Computed values

Within r2SCAN+rVV10, PdSnSe₂ in C2/m is found to have a net magnetic moment μ of 0.00 μ_B/atom. Within r2SCANh, Pb16MnTi15O48 in Fm-3m (remark: the magnetic order is undecided) is found to have a net magnetic moment μ of 0.04 μ_B/atom. Within HSE06 hybrid DFT, CaSnO3 in R-3 is found to have a net magnetic moment μ of 0.00 μ_B/atom. UCl₄F in I4/m was studied in r2SCAN+rVV10, where its net magnetic moment μ equals 0.00 μ_B/atom. Mg₂Ga₂Te₅ in P3̄m1 was studied in HSE06+D3, where its net magnetic moment μ equals 0.00 μ_B/atom. Mn2Pd5Au5 in C2/m was studied in r2SCAN meta-GGA, where its net magnetic moment μ equals 0.79 μ_B/atom. Within r2SCAN meta-GGA, TiVC2 in R-3m is found to have a net magnetic moment μ of 0.00 μ_B/atom. PbPt₂O₄ in P1̄ was studied in r2SCAN meta-GGA, where its net magnetic moment μ equals 0.00 μ_B/atom. V16Si7CO56 in R-3 was studied in r2SCAN meta-GGA, where its net magnetic moment μ equals 0.00 μ_B/atom. KNa₂BN₂ in I4/mmm was studied in r2SCAN+rVV10, where its net magnetic moment μ equals 0.00 μ_B/atom. Within r2SCAN meta-GGA, Ag₄HgGe₂S₇ in Cc is found to have a net magnetic moment μ of 0.00 μ_B/atom. Within r2SCAN+rVV10, Ca₃WO₆ in R3̄ is found to have a net magnetic moment μ of 0.00 μ_B/atom. Ca16Cr15VO48 in P-1 was studied in r2SCAN+U (remark: the magnetic order is undecided), where its net magnetic moment μ equals 0.04 μ_B/atom. Within r2SCAN+rVV10, Sc₂CF₂ in P3̄m1 is found to have a net magnetic moment μ of 0.00 μ_B/atom. Within r2SCAN+rVV10, wurtzite-derived ZnSiN₂ is found to have a net magnetic moment μ of 0.00 μ_B/atom. Within r2SCAN+rVV10, Ti₅AgSn₃ in P6₃/mcm (remark: the magnetic order is undecided) is found to have a net magnetic moment μ of 0.24 μ_B/atom. 2H-AgGaO2 in P63/mmc was studied in r2SCAN+U+rVV10, where its net magnetic moment μ equals 0.00 μ_B/atom. Cu₃Mg₂SbO₆ in R3̄c was studied in HSE06 hybrid DFT, where its net magnetic moment μ equals 0.00 μ_B/atom. Ti₂Zn₂Al in I4/mmm was studied in r2SCAN meta-GGA, where its net magnetic moment μ equals 0.00 μ_B/atom. Fe₃Ni₁₃ in Im3̄m was studied in r2SCAN meta-GGA, where its net magnetic moment μ equals 1.16 μ_B/atom. Within r2SCAN meta-GGA, SrHf3N4 in R-3m is found to have a net magnetic moment μ of 0.00 μ_B/atom. Within r2SCAN meta-GGA, Ti₇Al₂₄Sb in P4/mmm is found to have a net magnetic moment μ of 0.00 μ_B/atom. Within r2SCAN meta-GGA, NaGaO₂ in Pbca is found to have a net magnetic moment μ of 0.00 μ_B/atom. RuSi15C16 in I-43m was studied in r2SCAN meta-GGA, where its net magnetic moment μ equals 0.00 μ_B/atom. Sr3Ir2Sn2 in Pbcm was studied in r2SCAN meta-GGA, where its net magnetic moment μ equals 0.00 μ_B/atom. Within r2SCAN+rVV10, Bi₇RhSb₂₄S₄₈ in Cm is found to have a net magnetic moment μ of 0.00 μ_B/atom. Within r2SCAN+U, Sc₂V₂O₇ in C2/m (remark: the magnetic order is undecided) is found to have a net magnetic moment μ of 0.18 μ_B/atom. Within r2SCAN+U, Li₅Fe₇O₁₂ in C2 is found to have a net magnetic moment μ of 0.54 μ_B/atom. Au10In3 in P63/m was studied in r2SCAN meta-GGA, where its net magnetic moment μ equals 0.00 μ_B/atom. InNb₃O₉ in C2/c was studied in r2SCAN+rVV10, where its net magnetic moment μ equals 0.00 μ_B/atom. ScNb₃C₄ in Cmmm was studied in r2SCAN meta-GGA, where its net magnetic moment μ equals 0.00 μ_B/atom. Within r2SCANh, delafossite CuGaO₂ in R3̄m is found to have a net magnetic moment μ of 0.00 μ_B/atom.